Crystal  Symmetry  Case  Functional  Result
ScCu4ZnAl2  P4/mmm  -  SG4  density of states within about 0.2 eV of the Fermi level 0.387 states/eV per atom
cubic MnRhCoSi  F$\bar{4}$3m, #216  -  HISS  density of states within about 0.2 eV of the Fermi level 0.249 states/eV per atom; spin polarisation near the Fermi level 28.42 %; shear modulus (Hill average) 87.80 GPa; Young's modulus (Hill average) 225.4 GPa; elastic constant C11 261.3 GPa; elastic constant C12 129.6 GPa
orthorhombic Ca$_{2}$Cu$_{2}$In  Immm, #71  -  HSE12s  density of states within about 0.2 eV of the Fermi level 0.335 states/eV per atom
Ba2SrNa  P4mm  -  optB88-vdW  density of states within about 0.2 eV of the Fermi level 1.367 states/eV per atom; mean Fermi velocity 2.140 10⁵ m/s
monoclinic TiRhAu  C2/c, #15  -  r2SCAN+SOC  density of states within about 0.2 eV of the Fermi level 0.417 states/eV per atom
orthorhombic W$_{2}$CuPt  Pmmm, #47  -  r2SCAN+rVV10  density of states within about 0.2 eV of the Fermi level 0.484 states/eV per atom; mean Fermi velocity 5.307 10⁵ m/s
tetragonal Ba$_{4}$Zn  I4/m, #87  -  LDA  density of states within about 0.2 eV of the Fermi level 1.333 states/eV per atom
Ti2CSi  P63/mmc  +1% biaxial strain in the (0001) plane  SCAN  density of states within about 0.2 eV of the Fermi level 0.376 states/eV per atom; energy relative to the unstrained cell 2.718 meV/atom; mean in-plane stress, positive in tension 3.177 GPa